Computed values

compound & symmetry & functional & density of states at the Fermi level [per eV per atom] \\
\hline
Fe2Sb3Te & Pm & r2SCAN meta-GGA & 0.29 \\
Cr3CoIr4 & I4/mmm & r2SCAN meta-GGA & 0.72 \\
hexagonal HfNi5 & #191 & r2SCAN meta-GGA & 0.78 \\
monoclinic Au2AlSn & #11 & r2SCAN meta-GGA & 0.30 \\
orthorhombic SrCaAu2In4 & #38 & r2SCAN meta-GGA & 0.29 \\
hexagonal Ca5Al5Bi & #187 & r2SCAN meta-GGA & 0.13 \\
tetragonal Ti2VPd9 & #123 & r2SCAN meta-GGA & 0.26 \\
tetragonal Sc5Zr4Zn & #123 & r2SCAN meta-GGA & 1.02 \\
trigonal Rb3LiZn2F9 & #164 & r2SCAN meta-GGA & 0.20 \\
orthorhombic Ti12GaAl3 & #47 & r2SCAN meta-GGA & 0.99 \\
HfZr2TiN4 & P2/m & r2SCAN meta-GGA & 0.35 \\
orthorhombic BaGaBi3 & #31 & r2SCAN+rVV10 & 0.51 \\
MgGa2V3O8 & C2/m & r2SCAN+U & 0.029 \\
tetragonal Sc2CoNiGa10 & #123 & r2SCAN meta-GGA & 0.25 \\
orthorhombic CaNiSn4 & #63 & r2SCAN meta-GGA & 0.42 \\
K4Cu8Te11 & C2/m & r2SCAN+rVV10 & 0.10 \\
monoclinic Y4PtPTe2 & #10 & r2SCAN+rVV10 & 0.56 \\
tetragonal Ti4IrZn & #123 & r2SCAN meta-GGA & 0.62 \\
tetragonal Ag2AlGeSe4 & #82 & r2SCAN+rVV10 & 0.36 \\
tetragonal VRuPt2 & #123 & r2SCAN meta-GGA & 0.69 \\
Zr2Pd3Zn2 & C2/m & r2SCAN meta-GGA & 0.57 \\
orthorhombic Mg2Ir3Sn & #65 & r2SCAN meta-GGA & 0.20 \\
monoclinic SrAgAs & #11 & r2SCAN meta-GGA & 0.001 \\
tetragonal PrRuSi & #129 & r2SCAN meta-GGA & 0.65 \\